First-principles data

Task: estimate the PBEsol result for a sheet of WO2.
Answer: electron affinity 4.9 eV

Q: What does r2SCAN give for ZrTiSe₄ (Pmmn)?
A: The mean electron mass is 1.26 electron masses.

Task: estimate the MACE-MPA-0 (machine-learned potential) result for GeSn₄ (R3̄m).
Answer: bulk modulus 36 GPa

Q: What does PBE give for GdFePt (Imma) (+2.4% biaxial strain in the (001) plane)?
A: The longest distance from Gd to its first shell of neighbours is 3.354 Å and the strain normal to the (001) plane is -2.513 %.

Task: estimate the vdW-DF2 result for Al₄HfZrC₅ (R3m) (-1.2% biaxial strain in the (0001) plane).
Answer: density of states within about 0.4 eV of the Fermi level 0.149 states/eV per atom

Task: estimate the r2SCAN+D3(BJ) result for BiNbTe4 (P21/m) (at 3 GPa).
Answer: lattice constant a 6.645 Å, lattice constant b 3.660 Å, lattice constant c 13.78 Å, density 8.053 g/cm³, mean distance to the nearest neighbour 2.854 Å and shortest distance from Te to its first shell of neighbours 2.750 Å

Q: What does PBE give for CsPbI3 (P4/mbm) (remark: doubtful: it includes the strain energy of another functional's geometry)?
A: The energy relative to the Pm-3m structure is -19.16 meV/atom.

Q: What does PBE give for SnGe₂Si₂ (R3m)?
A: The volume is 25 Å³ per atom.